Simulation summary

Within r²SCAN on r²SCAN+rVV10 geometries, a free-standing (11-20) film of 6 cation layers cut from α (corundum, R-3c) Ga2O3 (indexed on a 5.0 × 5.0 × 13.4 Å cell, with 2 HF taken up on each face per 39 Å² cell) (remark: not checked against measurements) is found to have a γ_surf (mean of both faces, relative to the crystal and free HF at 0 K) of -0.05 J m-2, an energy relative to the bulk β (C2/m) phase and free HF at 0 K of 19.4 meV per cation, an energy of the crystal that it was cut from relative to the bulk β (C2/m) phase of 28.6 meV per cation and an E_ads per HF on the clean slab (negative if exothermic) of -2.019 eV. An O atom (bonded to 2 In and 1 Zn; 3.76 Å from the defect) at interstitial H (charge +1; as a hydroxyl; nearest metals Ga at 2.3 Å, Zn at 2.4 Å, Ga at 2.7 Å, Zn at 2.9 Å and Ga at 3.6 Å) in amorphous oxide with a metal composition of In:Ga:Zn = 1:1:2 was studied in HSE06 on r²SCAN geometries (remark: such values missed their lab check; a learned potential made the glass), where its ¹⁷O NMR quadrupolar coupling parameter C_Q equals 4.04 MHz. Within DFT-HSE06, a pair made of titanium substituting for indium and a missing indium atom in bixbyite diindium trioxide in Ia-3 (charge -1, spin 1/2, on the In site with 6 O at a mean 2.18 Å and the In site with 6 O at a mean 2.19 Å, about C1 symmetry, nucleus: In with 6 O at 2.10 to 2.27 Å, 2.27 Å from the atom with the most spin) (remark: this charge is never the stable one) is found to have a quadrupolar coupling constant CQ of ¹¹⁵In of -105 MHz, a nuclear quadrupole coupling asymmetry η of 0.46, a Voronoi spin population of the atom of -0.006 electrons, a spin-up minus spin-down s occupation in the atom's PAW sphere of -0.005 electrons, a local p-channel spin population (PAW-sphere projection) of -0.005 electrons and a Nd↑ − Nd↓ in the atom's PAW sphere of 0.001 electrons. Within rev-vdW-DF2, CH3OH adsorbed on NiAl(110) exposing both Al and Ni atoms is found to have a shortest O–Al bond length between adsorbate and surface of 2.03 angstrom, a longest carbon-hydrogen bond length in the adsorbate of 1.10 angstrom, a C–O bond length in the adsorbate of 1.46 angstrom and an O–H bond length in the adsorbate of 0.98 angstrom. the reaction Si3H8* → SiH3SiHSiH3* + H* on Si-terminated Mo3Si(110) was studied in harmonic transition-state theory on RPBE//rev-vdW-DF2 (remark: an adsorbate has partly split; it probably has a faster way to split), where its log10(k_rev/s⁻¹) at 300 °C, per site at unit coverages equals 6.3. the gas-phase dissociation TiMeCl → TiMe + Cl was studied in PBE0-D3(BJ)//ωB97X-D3(BJ) (remark: not checked against measurements), where its bond dissociation energy at 0 K equals 4.87 eV. Within ωB97X-D3(BJ), gaseous Ga(NMe3) (name: (trimethylamine)gallium) is found to have a ZPE of 3.331 eV. An O atom (bonded to 1 Ga and 3 Zn; 2.94 Å from the defect) at an O vacancy holding one H (charge +1; as H on metal; the missing O was bonded to 2 Ga and 1 Zn; nearest metals Ga at 1.7 Å, Zn at 2.9 Å, Ga at 3.0 Å, Zn at 3.4 Å and Zn at 3.4 Å) in a-Ga-Zn-O (cation ratio Ga:Zn = 1:2) was studied in DFT-r2SCAN (remark: such values missed their lab check; a learned potential made the glass), where its ¹⁷O NMR quadrupolar coupling parameter C_Q equals 2.86 MHz and its asymmetry parameter of the nuclear quadrupole interaction equals 0.66.